First-principles data

compound	space group	system	functional	remark	result
KBr3	R-3m	neutral K vacancy, 32-atom cell, Br-rich	r2SCAN+D4	doubtful: it includes the strain energy of another functional's geometry	formation energy E$_{f}$ 0.27 eV
rhombohedral Cl$_{6}$LaNa$_{3}$	R-3, rhombohedral	neutral sodium vacancy (site 1 of 2), 30 atoms per supercell	r2SCAN+D3(BJ)-ATM	-	cell spin magnetic moment 1 Bohr magnetons; maximum local spin moment 0.151 Bohr magnetons
tetragonal Au$_{2}$NiZn	P4/mmm, tetragonal	neutral interstitial nitrogen atom, 32-atom supercell, elemental reference states	HSE06	doubtful: it includes the strain energy of another functional's geometry	formation energy E$_{f}$ 2.54 eV
natisite-type GeNa$_{2}$O$_{5}$Ti	-	-	PBEsol	-	computed width of the largest electronic gap close to E$_{F}$ 3.366 eV; computed E$_{LUMO}$ − E$_{HOMO}$ 3.366 eV